DD-r²SCAN run on alpha-quartz SiO₂, Al–F defect pair (Al_Si–F_O), ground-state structure at each charge state q (remark: not checked against measurements) finished: relaxation volume (charge 0) = 8.6 Å³, slope of the formation energy with tensile biaxial strain in the (001) plane (charge 0) = -37 meV/%, slope of the formation energy with tensile strain under uniaxial stress along [100] (charge 0, minimum over orientations) = -29 meV/%, slope of the formation energy with tensile strain under uniaxial stress along [100] (charge 0, maximum over orientations) = 0 meV/%
LAK on r²SCAN geometries run on In-Ga-O in the amorphous phase (In:Ga at. ratio 2:1), O atom (bonded to 3 In and 1 Ga; 3.13 Å from the defect) at an O vacancy (charge 0; the missing O was bonded to 2 In and 1 Ga; nearest metals In at 1.6 Å, Ga at 1.7 Å, In at 2.6 Å, In at 3.3 Å and In at 3.6 Å) (remark: such values missed their lab check; a learned potential made the glass) finished: quadrupole coupling C_Q of ¹⁷O = 2.18 MHz
harmonic transition-state theory on optB88-vdW//rev-vdW-DF2 run on the reaction CCHCHCHC* → CHCHC* + CHC* on Rh(211) precovered with 5.6 O per nm², 1.07 nm² cell (remark: the same calculation in rev-vdW-DF2 missed its lab check on clean surfaces' barriers; the layer rearranges into a higher form than its reference, and a lower one may exist; the search may have missed a lower arrangement of the layer) finished: log10 of the forward rate constant in s⁻¹ (200 °C) = -3.4, log10 of the forward rate constant in s⁻¹ (300 °C) = -0.4, log10 of the forward rate constant in s⁻¹ (400 °C) = 1.7, log10 of the backward rate constant in s⁻¹ (300 °C, per site at unit coverages) = 5.5
HSE06 ΔSCF run on Si₄O₅N₂ film on the Si(001) substrate, O atom (bonded to 2 Si at 1.62 to 1.63 Å with an angle of 122°; 5.1 Å from the defect's centre; 4.5 Å into the amorphous Si4O5N2 from the other interface) at an O vacancy with added 2 F (charge 0; 1.5 Å into the amorphous Si4O5N2 from the interface) in a stack (remark: atoms' shifts narrowly missed their lab check; one small model of the interface) finished: core-level O 1s binding-energy shift (relative to the mean line inside the amorphous Si4O5N2 without the defect) = -0.29 eV
r²SCAN ΔSCF on r²SCAN+rVV10 geometries run on β-Si₃N₄(0001) surface with 6.0 NH₂ and 6.0 NH groups per nm², C atom (in C4H13N2Si; bonded to N and 3 C) of the adsorbed product of the step N-SiH2(NHtBu)* + NH2 → N-SiH(NH2)(NHtBu)* + H (earlier: SiH2(NHtBu)2 binds at N-H and loses NHtBu as tBuNH2), 0.67 nm⁻² coverage (remark: its lab check passed, but had no case like this; the product may have lower forms) finished: core-level C 1s binding energy (from the vacuum level of the adsorbate-free surface, calibrated to one measured line) = 290.30 eV
transition-state theory on r²SCAN+rVV10 run on H-containing amorphous SiOCN (11 at.% H, simulated as Si₄₀O₄₀N₁₈C₁₀H₁₄), reaction Si-O + CH3OH → Si-OCH3 + H-O of one molecule with one Si-O bond, at one 1.68 Å bond picked for a low product, with the attacked Si bonded to 2 O, 1 N and 1 C, and the leaving O to 2 Si at an angle of 153° to the bond (remark: not checked against measurements; the glass is a bond-switching model; no tunnelling or back reaction) finished: log10 of the prefactor in s⁻¹ (including the zero-point term, 25 °C) = 12.3, log10 of the rate constant in s⁻¹ (once the molecule is beside the bond, 400 °C) = 0.9, log10 of the rate per bond in s⁻¹ (in equilibrium with the gas at 1 bar, 400 °C) = -1.1, log10 of the prefactor in s⁻¹ (including the zero-point term, 400 °C) = 11.8, log10 of the rate constant in s⁻¹ (once the molecule is beside the bond, 900 °C) = 5.4, log10 of the rate per bond in s⁻¹ (in equilibrium with the gas at 1 bar, 900 °C) = 1.4
a mean-field microkinetic model on rev-vdW-DF2 (worse than guessing on published processes) run on thermal ALD of Pt on Pt(111) from Pt(CH3)3Cp, then NH3, then H2, doses: 10 Pa for 2 s then 100 Pa for 10 s then 100 Pa for 10 s, with 5 s purges (remark: this model missed its lab check; the precursor already loosens a ligand as it lands; the model has no sink for the precursor's carbon, so any that stays limits growth; the precursor may go on decomposing, so the real window may end far lower; the film may be impure; the window has gaps) finished: lowest temperature of the ALD window (scanned from 50 to 400 °C) = 50 °C
ωB97X-D3(BJ) run on intermediate of the gas-phase ligand exchange YCp3 + AlCl3 → YCp2Cl + AlCpCl2, singlet state, after bond formation but before bond cleavage finished: Al-C distance (bond that the reaction forms) = 2.03 Å, Al-C Mayer bond order (bond that the reaction forms) = 0.91